Simulation summary

We ran optB88-vdW on Mg2TiIr5B2 in P4/mbm (remark: doubtful) and found that its near-Fermi-level density of states (DOS, window half-width ≈ 0.4 eV) is 0.232 states/eV per atom.
We ran DFT-r2SCAN on Ir2B3 in P63/mmc and found that its a is 3.112 Å and its lattice parameter c is 12.11 Å.
We ran DFT-HSE06 on Mg2Cd4SeTe5 in P3m1 and found that its calculated max. energy gap near EF is 1.480 eV and its calculated HOMO-LUMO gap is 1.480 eV.
We ran DFT-HSE06 on an As-on-Te substitution (next to 4 Hg) in HgZnSTe in P-4m2 (1 out of 8) (remark: doubtful) and found that its total magnetic moment per cell is 1 Bohr magnetons.
When a vanadium-on-Rh substitution in L12 TaRh3 (1 out of 24) is calculated with SevenNet-0 (machine-learned potential), the substitutional energy is 0.31 eV.
We ran optB86b-vdW on neutral antisite Pt on the Cu sublattice in Nb5Pt4Cu in P4/mmm (relative to the pure elements, supercell of 40 atoms) (remark: doubtful: it includes the strain energy of another functional's geometry) and found that its E_f is -1.53 eV.
When the (10-10) surface plane of TaWN in P31m (slab thickness = 9.0 Å) is calculated with DFT-HSE06, the work function Φ is 4.29 eV.
We ran optB88-vdW on the (110) surface of Pt5Pd3 in P4/mmm (9.8 Å film) (remark: doubtful: it includes the strain energy of another functional's geometry) and found that its surface formation energy is 2.01 J/m².
We ran PBEsol+SOC on Y substituting for Mo in MoIr3 in P63/mmc (1 in 6) and found that its near-Fermi-level density of states (DOS, window half-width ≈ 0.4 eV) is 0.563 states/eV per atom.
When a neutral Sc interstitial in Sc3As2Te in I4/mmm (30-atom cell) is calculated with DFT-HSE06, the near-Fermi-level density of states (DOS, window half-width ≈ 0.4 eV) is 0.385 states/eV per atom.
When a P-on-Se substitution (site 4 of 4) in VMo2NbSe8 in P-6m2 (1 out of 24) is calculated with DFT-r2SCAN (remark: doubtful), the near-Fermi-level density of states (DOS, window half-width ≈ 0.4 eV) is 0.246 states/eV per atom, the spin polarization P close to the Fermi level is 7.40 % and the total magnetic moment per cell is 5.058 Bohr magnetons.
We ran DFT-PBEsol on Bi substituting for S in Ag3AsS4 in I-42m (1 in 32) (remark: doubtful: the moment doesn't fit the electron count, so bands are partly filled on this k-mesh) and found that its total magnetic moment per cell is 0.740 Bohr magnetons and its largest local magnetic moment (spin contribution) is 0.143 Bohr magnetons.